Calculated properties

Q: What does r²SCAN give for ascharite (Mg₂[B₂O₄(OH)](OH))?
A: The electron effective mass perpendicular to the bc plane is 0.39 m0, the electron effective mass along [001] is 0.55 m0 and the electron effective mass along the b axis is 0.55 m0.

Q: What does r²SCAN+U give for Ba4Fe2PtO10 (Cmce)?
A: The electron effective mass along [001] is 2.5 m0, the effective mass of electrons along the crystallographic a axis is 10 m0 and the electron effective mass along the b axis is 12 m0.

Task: estimate the r²SCAN result for chalcopyrite-type zinc silicon diphosphide.
Answer: mn* parallel to the (001) plane 0.29 m0 and electron effective mass along [001] 0.76 m0
Measurements on it find an electron mass of 0.4 m_e (single crystal) and an electron mass of 0.11 m_e.

Q: What does r²SCAN give for Ca3 N6 Pu2 Zn1 (C2/m)?
A: The effective mass of electrons along the crystallographic a axis is 4.1 m0 and the electron effective mass along the b axis is 7.7 m0.

Task: estimate the r²SCAN+rVV10 result for Al2 Cl8 Cs1 In1 (R3̄).
Answer: mn* parallel to the (001) plane 0.67 m0 and electron effective mass along [001] 0.95 m0

Task: estimate the r²SCAN result for Ir1 K1 Na2 O4 (I4̄).
Answer: mn* parallel to the (001) plane 0.94 m0 and electron effective mass along [001] 5.0 m0

Task: estimate the r²SCAN+rVV10 result for Ga2PaBr6 (R-3).
Answer: mn* parallel to the (001) plane 12 m0 and electron effective mass along [001] 5.8 m0

Q: What does r²SCAN+rVV10 give for Ca2 Cl9 Cs3 In1 (P3̄m1)?
A: The mn* parallel to the (001) plane is 6.7 m0 and the electron effective mass along [001] is 21 m0.

Q: What does r²SCAN+rVV10 give for Br7 Nb3 Se1 (P3m1)?
A: The mn* parallel to the (001) plane is 8.7 m0 and the electron effective mass along [001] is 1.3 m0.

Task: estimate the r²SCAN+U result for K2MnCl4·2H2O (I-42m).
Answer: mn* parallel to the (001) plane 0.41 m0 and electron effective mass along [001] 0.43 m0

Task: estimate the r²SCAN+rVV10 result for K2PtCl3F (Amm2).
Answer: electron effective mass along the b axis 0.50 m0, electron effective mass along [001] 0.89 m0 and effective mass of electrons along the crystallographic a axis 6.1 m0

Q: What does r²SCAN+rVV10 give for I6 Np1 Tl1 (C2/m)?
A: The effective mass of electrons along the crystallographic a axis is 2.1 m0, the electron effective mass along the b axis is 3.5 m0 and the conduction-band effective mass normal to the (001) plane is 31 m0.

Q: What does r²SCAN+U give for strontium cobalt vanadate (I4₁cd)?
A: The mn* parallel to the (001) plane is 7.4 m0 and the electron effective mass along [001] is 13 m0.

Q: What does r²SCAN give for AgBiSCl2 (Cmcm)?
A: The effective mass of electrons along the crystallographic a axis is 0.20 m0, the electron effective mass along [001] is 0.41 m0 and the electron effective mass along the b axis is 3.5 m0.

Task: estimate the r²SCAN+rVV10 result for Li1 Nd5 Se8 (I4̄).
Answer: mn* parallel to the (001) plane 0.54 m0 and electron effective mass along [001] 0.76 m0

Q: What does r²SCAN+rVV10 give for Ge1 Se2 Zn1 (P3m1)?
A: The mn* parallel to the (001) plane is 0.19 m0 and the electron effective mass along [001] is 4.2 m0.